[PBEsol on HSE06 geometries] hexagonal GaN, substitutional Pt on the Ga site, charge +1, spin 1, about Cs symmetry, nucleus: Pt with 4 N at 1.99 to 2.11 Å, part of the defect and with the most spin (remark: transition-metal guests' couplings missed their lab check; the ground state is unsure; much of the isotropic part may be the PAW potential's error; the orbital term is left out, and may be large): isotropic ¹⁹⁵Pt hyperfine coupling a = -570 MHz